A Zn atom (with a share of the trapped electrons; neighbours O at 1.93, 1.95 and 2.01 Å; nearest metal Zn at 2.62 Å; 4.1 Å from the defect) at interstitial H (charge -1; as a hydroxyl; nearest metals Zn at 2.5 Å, Ga at 2.6 Å, Zn at 2.6 Å, Ga at 2.8 Å and In at 2.8 Å) in a-InGaZnO4 (cooling rate 270 K/ps) was studied in LAK ΔSCF on r2SCAN geometries (remark: not checked against measurements; a learned potential made the glass; it may ionize in a larger cell; metals trap two of the electrons, and in HSE06 such forms are almost never as stable as charge +1; without the cell's charged background, about 0.2 eV higher per unit of positive charge), where its Zn 2p core-level binding energy shift relative to the Zn average in the defect-free film equals -0.46 eV.